crystal; space group; functional; V/N [Å³/atom]
ordered Mg0.5Zn1.5Ni; #191; mBEEF; 14.0